At the LAK ΔSCF on r2SCAN geometries level, a Zn atom (neighbours O at 1.96, 2.00, 2.06 and 2.14 Å; H at 1.67 Å; nearest metal In at 3.00 Å; 1.67 Å from the defect) at interstitial H (charge -1; as H on metal; nearest metals Zn at 1.7 Å, In at 1.9 Å, In at 2.7 Å, In at 3.1 Å and In at 3.2 Å) in amorphous In-Zn oxide (In:Zn = 2:1) (remark: not checked against measurements; a learned potential made the glass; usually not the lowest form at this charge; without the cell's charged background, about 0.2 eV higher per unit of positive charge) shows a Zn 2p XPS binding energy shift vs. the mean over Zn atoms in the defect-free film of -0.43 eV. At the RPBE ΔSCF on r2SCAN+rVV10 geometries level, an F atom (in F5W; bonded to W; F-W 1.89 Å) of the adsorbed product of the step WF6 → WF5* + F* on bare Rh(111) surface (surface coverage 1.01 nm⁻²) (remark: its lab check passed, but had no case like this; the product may have lower forms; a charge-transfer final state, so the main line may lie higher) shows a F 1s core-level binding energy (CLBE, Fermi-level reference, aligned to one measured peak) of 683.34 eV. According to r²SCAN, C on Ga's site with added H near the interface of Al2O3 on GaN(0001) (depth 5.9 Å in the GaN, Ga-polar (0001) face against Al2O3, interface 1) (remark: one site in one model; a metastable level in HSE06; the passivant doesn't stay bonded at the defect; the same calculation in HSE06 missed its lab check) has a defect transition level (+2/+1) above EV of GaN of 1.61 eV and a defect transition level (+1/0) above EV of GaN of 1.63 eV. At the rev-vdW-DF2 level, a 6-layer stack of WS2 in AbA BcB CaC AbA BcB AbA stacking (sites lettered from the bottom, anions in capitals) (remark: not checked against measurements) shows an Ev vs. top-surface vacuum level of -5.346 eV and a CBM energy referenced to the top-surface vacuum level of -4.358 eV. At the dielectric-dependent r2SCAN hybrid on r2SCAN geometries level, Mn_i at the core of the undissociated 60° dislocation in Si (space group Fd-3m, no. 227) (Burgers vector 1/2⟨110⟩, line along ⟨110⟩, glide plane (111), core structure: glide set, with a 5/7 ring and its core atoms paired along the line, one defect per 15.4 Å of line) (remark: the same calculation in r2SCAN missed its lab check) shows a dislocation binding energy of the defect with charge +1, positive if attractive of 0.71 eV. At the HISS level, an O vacancy with 2 N in place of 2 O beside it near the interface of amorphous Al2O3 on β-Ga2O3(-201) (z = 1.1 Å into amorphous Al2O3, with z = 0 at interface 1) (remark: one site in one model; one charge is only metastable; the same calculation in HSE06 missed its lab check) shows a defect transition energy (-1/-2) measured upward from the top of the β-Ga2O3 valence band of 5.48 eV. According to PBE0-D3(BJ)//ωB97X-D3(BJ), the gas-phase protolysis Ta(CH3O)3(NH2)2 + NH3 → Ta(CH3O)2(NH2)3 + CH3OH (remark: the same calculation in ωB97M-V missed its lab check on activation energies; the saddle lies below the separated products) has an activation enthalpy ΔH‡ at 298 K for the singlet pathway from isolated reactants of 30.5 kJ mol⁻¹. According to PBEsol, the band of the bend of NH bonded to three Ga (the lower in wavenumber of 2 such; one mode per cell) at the reacting site before the step N-H* + SiMe3(NMe2) → N-SiMe3* + HNMe2 on NH2/H-terminated GaN(10-10) (one NH2 on each surface Ga, one H on each surface N) (cell area 1.0 nm²) (remark: not checked against measurements) has an infrared intensity I⊥ (per cell, field perpendicular to the surface plane) of 0.1 km/mol. According to PBE0-D3(BJ)//ωB97X-D3(BJ), the reaction of WOCl4 with CH3CH2OH to form WO(CH3CH2O)Cl3 and HCl in the gas phase (remark: the same calculation in ωB97M-V missed its lab check on activation energies) has an activation enthalpy ΔH‡ at 298 K for the singlet pathway from isolated reactants of -12.4 kJ mol⁻¹. According to G0W0 from r2SCAN + r2SCAN relaxation energies, an interstitial palladium atom (Pd_i) in zinc-blende ZnS (remark: a lower state may be missing; less sure for a partly filled d or f shell; the host's gap may be too narrow; not converged with the cell's size; not checked against measurements) has an E(+/0) - E_VBM of 1.09 eV. According to PBEsol on r2SCAN geometries, solute Ag atoms in Ni2Si (space group Pnma, no. 62) (rich limits from the elemental reference phases or the onset of spontaneous vacancy formation, neglecting secondary compound phases) (remark: the same calculation in r2SCAN missed its lab check) has an equilibrium activation energy for diffusion by the Ni vacancy mechanism, relative to its most stable site (Ni-rich limit) of 3.57 eV and a Q (V_Ni mechanism, equilibrium, Si-rich, from the most stable site) of 1.40 eV. According to RPBE//rev-vdW-DF2, the reaction cyclo[CH(SiH)CHCHCHCH]* → (Cp)* + SiH* on Mo/Si-terminated tetragonal MoSi2(110) (remark: not checked against measurements) has a surface reaction energy ΔE, each adsorbate in its own cell of 0.00 eV. At the LAK on r2SCAN geometries level, an In atom (bonded to 6 O; 2.82 Å from the defect) at interstitial H (charge +1; as a hydroxyl; nearest metals In at 2.5 Å, Ga at 2.7 Å, In at 2.7 Å, In at 2.8 Å and Ga at 2.9 Å) in a-In-Ga-O (cation ratio In:Ga = 1:1) (remark: such values missed their lab check, which had only other elements; a learned potential made the glass) shows a QCC C_Q for In-115 of 136 MHz. At the rev-vdW-DF2 level, HCOOH(ads) → HCOO(ads) + H(ads) on Ru(0001) with 1.3 nm⁻² of preadsorbed 2,4-dimethylpentadienyl (1.59 nm² cell, dmpd: 2,4-dimethylpentadienyl) (remark: this method missed its lab check on clean surfaces' barriers; any barrier to entering the layer is left out) shows a transition-state level on the energy profile, with the gas-phase reactant as zero of -0.64 eV. According to DD-PBE0 on HSE06 geometries, Sc on Hf's site next to Si on Hf's site in HfO2 (space group Pca21) (charge 0, spin 1/2, about C1 symmetry, nucleus: Si with 6 O at 1.77 to 1.87 Å, part of the defect, 1.77 Å from the atom with the most spin) (remark: a lower, rearranged state exists; the electron may be partly the host's own; the isotropic part lacks core polarization) has an A_iso(²⁹Si) of 32.3 MHz and a ²⁹Si anisotropic hyperfine parameter b (with A∥ = a + 2b) of -0.64 MHz. At the RPBE level, a carbon-site vacancy neighboring a substitutional boron impurity at the carbon site (VC–BC) in rock-salt TaC (in the lowest-energy configuration along its migration path) (remark: a rival form or path lies close; not checked against measurements) shows a minimum principal component of the elastic dipole tensor (positive = expansive) of 0.7 eV, an intermediate eigenvalue of the elastic dipole tensor (positive for lattice expansion) of 0.9 eV and a P1 (elastic dipole principal values ordered P1 ≥ P2 ≥ P3, positive for dilatation of the crystal) of 0.9 eV. According to LDA, an α-In2Se3-type monolayer of Al2Se2Te (Se-Al-Te-Al-Se from the bottom) (relaxed from a polar start, fourfold metal below and sixfold above) (remark: not checked against measurements; another form is lower than the polar one) has a lattice constant a of 3.800 Å, a thickness between the outermost atomic planes of 6.54 Å, a middle-anion height above the mean metal plane of 0.388 Å, an out-of-plane 2D polarization (positive upward) of -13.77 pC/m and a ΔV (vacuum above minus vacuum below) of -1.555 V. According to r2SCAN+rVV10, wurtzite-structure AlN with 6.25% cation-site occupancy by hafnium and 2.08% charge-compensating metal-site vacancies ((0001) film, biaxial strain ε = +2%, one Al44Hf3N48 quasirandom cell, lowest-lying unconstrained +P to −P path found, 48 f.u.) has a volume per cation at the transition state of 22.09 Å3, a (c/a)_TS of 1.555 and a computed bandgap energy (at the transition state) of 2.96 eV. At the rev-vdW-DF2 level, an ordered monolayer of the thiol C2H6S (R-SH → RS* + ½ H2, R = ethyl) on clean platinum (111) surface (3.75 × 10¹⁴ molecules/cm², 1 per cell) (remark: this kind of calculation missed its lab check) shows a monolayer height, measured from the uncoated surface's highest atom to the molecules' highest atom with H omitted of 3.7 Å. According to TASK, an O vacancy with 2 N in place of 2 O beside it near the interface of monoclinic HfO2(001) on amorphous SiO2 (located in the monoclinic-phase HfO2, 0.2 Å off interface #1) (remark: one site in one model; shallow levels aren't counted; involves a charge at which two N have bonded as N2 or its anion; the defect moves or rebonds away from this site; includes a wider rearrangement of the stack; its depth differs with its charge) has an equilibrium defect charge state for EF at the monoclinic HfO2 VBM of 6 e and a lowest-energy charge state with EF at the CBM of monoclinic HfO2 of -2 e. At the r2SCAN + transition-state theory with a kT/h prefactor level, a Si DB (back bonds: 2 Ge, 1 O) near the HfO2/SiO2/Si0.75Ge0.25(001) interface (Si0.75Ge0.25 pseudomorphic to Si) (0.4 Å into the Si0.75Ge0.25 from interface 4, the lower (001) face of Si0.75Ge0.25 against SiO2, total charge 0, reaction: Si-H + H2S → Si-SH + H2) (remark: one path at one site in one model; not checked against measurements) shows a log10 kf (kf in s⁻¹, ZPE-corrected) at 125 °C of -5.0 and a log10 kf (kf in s⁻¹, ZPE-corrected) at 400 °C of 2.5. At the RPBE level, Ta (space group Im-3m, no. 229) (stretched along [111], otherwise unconstrained) (remark: past the first instability in r2SCAN) shows a true stress at 20% elongation of 20.1 GPa. At the PBEsol on r2SCAN geometries level, Bi migration by the vacancy mechanism in Ta2C (space group P-3m1) (on Ta's site, paired with a vacancy of Ta, rich limits set by the pure elements or spontaneous vacancies, ignoring other compounds) (remark: the same calculation in r2SCAN missed its lab check; diffusion in real samples may be far faster) shows a Q with thermal equilibrium vacancies (Ta-rich limit) of 8.58 eV and a Q with thermal equilibrium vacancies (C-rich limit) of 7.58 eV. At the HSE06 on r2SCAN geometries level, an In atom (bonded to 6 O; 3.93 Å from the defect) at an O vacancy (charge +2; the missing O was bonded to 2 In and 1 Ga; nearest metals Ga at 2.0 Å, In at 2.2 Å, In at 2.6 Å, In at 3.0 Å and Ga at 3.4 Å) in a-In-Ga-O (cation ratio In:Ga = 2:1) (remark: such values missed their lab check, which had only other elements; a learned potential made the glass) shows a QCC C_Q for In-115 of -151 MHz. According to PBEsol, the band of the C-C stretch of CH3 bonded to C (mixed with the O-C stretch of CH2 bonded to C and O; the higher in wavenumber of 2 such; one mode per cell) at the reacting site after the step O-H* + Si(OEt)4 → O-Si(OEt)3* + EtOH on OH-terminated amorphous InGaZnO4 (6.9 OH nm⁻²) (cell area 1.2 nm²) (remark: one small patch, and a learned potential made the glass; the product may have lower forms) has an avg. bond length (stretching bonds) of 1.512 Å. At the transition-state theory on r2SCAN+rVV10 level, the etch step CF4(g) → CF3 (on 3 W) + F (on 1 W) (CF4 breaking its C-F bond) on adsorbate-free WC(0001) ending in a top layer of W (0.88 nm² surface cell) (remark: not checked against measurements) shows a log10 r (r in s⁻¹ per free site) from the gas phase at 1 Torr, 25 °C of -17.0, a log10 r (r in s⁻¹ per free site) from the gas phase at 1 Torr, 250 °C of -8.0, a log10 r (r in s⁻¹ per free site) from the gas phase at 1 Torr, 600 °C of -3.0, a log10 of the surface reaction rate constant in s⁻¹ at 25 °C, from the adsorbed state of -10.5 and a log10 of the surface reaction rate constant in s⁻¹ at 250 °C, from the adsorbed state of -0.3. According to PBEsol ΔSCF on r2SCAN geometries, an interstitial hydrogen atom neighboring a substitutional germanium impurity at the gallium site (H_i–Ge_Ga) in monoclinic Ga2O3 (charge 0, on the Ga site with 4 O at 1.84 to 1.87 Å, atom: Ge with 1 H at 1.57 Å and 4 O at 1.82 to 1.87 Å, part of the defect) (remark: such values missed their lab check) has a Ge 2p binding energy minus that of germanium substituting for gallium in charge state +1 of -1.19 eV. According to r²SCAN, the (111) face of CoAl (space group Pm-3m, no. 221) (16.3 Å slab cut with a step profile, in-plane cell lengths 3.99 and 6.91 Å, Al lying 0.52 Å inward of the outermost atom) has a net Bader charge of 1.54 e and a d_min(Al-Co) of 2.408 Å. According to r2SCAN-D4/SMD//B3LYP-D4, the aqueous cleavage of the Si-O bond of Si(OH)3-OB(OH)2 (a cluster model of borosilicate glass) by OH⁻ with N(CH3)4⁺ (3 further explicit waters, etchant at 1 mol/L, its parts already together, associative path) (remark: this method missed its lab check) has a Gibbs free energy of association of the separated reactants into the reactant complex at 25 °C of -36.0 kJ mol⁻¹, a ΔG_TS1 vs. isolated reactants (Si–O bond making plus 2 H transfers, T = 25 °C) of 17.6 kJ mol⁻¹, a ΔG of the adduct intermediate with respect to the separate reactants at 25 °C of -8.3 kJ mol⁻¹, a Gibbs energy at 25 °C of the second transition state, where the silicon–oxygen bond breaks, referenced to infinitely separated reactants of 8.9 kJ mol⁻¹ and a product-complex free energy at 25 °C, referenced to the free reactants of -38.9 kJ mol⁻¹. According to DD-PBE0 on HSE06 geometries, an interstitial hydrogen atom neighboring a substitutional nitrogen impurity at the oxygen site (H_i–N_O) in quartz-type GeO2 (charge +1, spin 1/2, about C1 symmetry, nucleus: O with 2 Ge at 1.73 to 1.75 Å, 2.77 Å from the atom with the most spin) has a ¹⁷O isotropic hyperfine coupling constant of -5.45 MHz, an anisotropic part b of the ¹⁷O hyperfine interaction (A∥ = a_iso + 2b) of -3.93 MHz, a CQ(¹⁷O) of -7.55 MHz and a net spin within the atom's Voronoi cell of 0.018 electrons. According to rev-vdW-DF2, the sublimation In2(C5H9O2)2(C4H9)4(s) → In2(C5H9O2)2(C4H9)4(g) (C5H9O2 has SMILES [O-]CC1CCCO1, C4H9 has SMILES [CH2-]C(C)C) (molecular crystal, space group P-1, 1 formula unit per primitive cell, hypothetical packing copied from the Al analogue) (remark: this method missed its lab check on differences between like compounds; this functional's sublimation energies depend on the pseudopotentials) has an electronic sublimation energy (no vibrational corrections) of 170.1 kJ mol⁻¹, a latent heat of sublimation at 298 K of 167.3 kJ mol⁻¹, a cohesive energy of the crystal relative to unrelaxed molecules of 175.9 kJ mol⁻¹ and a ΔE_relax (isolated molecule, crystal geometry → optimized geometry) of -5.8 kJ mol⁻¹. At the HSE06//r2SCAN+rVV10 level, the removal of one surface atom as H2O(g) on hydroxylated, reconstructed SrO-terminated (001) surface of tetragonal SrTiO3, with OH bridging two Sr and lattice OH, after adsorbing 0.8 HF per nm² (1.21 nm² surface cell) (remark: not checked against measurements; a rebuilt layer, which a real surface needn't reach; an upper bound) shows a removal energy of the most easily removed site found, with surface species providing any ligands of 0.72 eV.